According to r2SCAN+rVV10, the reaction MoO2Cl2 → MoOCl2* + O* on tungsten (110) surface with an ordered (2×1) oxygen adlayer in three-fold hollows at half-monolayer coverage (surface cell area 1.13 nm²) (remark: a structure isn't fully relaxed) has a dTS(Mo–O) of the bond cleaved in the reaction of 2.60 Å and a TS imaginary frequency (lower bound) of 119 cm⁻¹.
At the r2SCAN+rVV10 level, the reaction MoCl5 → MoCl4* + Cl* (opening one of the surface's Si-O bonds) on (101) face of α-cristobalite (SiO₂) bearing 4.9 OCH₃ groups per square nanometer (surface cell area 1.63 nm²) shows a Mo–O separation at the saddle point for the bond that forms of 2.12 Å, a Cl–Si separation at the saddle point for the bond that forms of 2.17 Å, a dTS(Mo–Cl) of the bond cleaved in the reaction of 2.70 Å, a dTS(O–Si) of the bond cleaved in the reaction of 2.31 Å and a TS imaginary frequency (lower bound) of 128 cm⁻¹.
According to r2SCAN+rVV10, the reaction MoO2(acac)2 → MoO2(acac)* + acac* (MoO2(acac)2 = bis(acetylacetonato)dioxomolybdenum) on clean TiN(100) (surface cell area 1.78 nm²) (remark: the saddle may be that of another motion) has a shorter of the two scissile molybdenum–oxygen bond distances at the transition state of 3.97 Å, a longer of the two scissile Mo–O bond lengths in the TS geometry of 4.92 Å and a TS imaginary frequency (lower bound) of 85 cm⁻¹.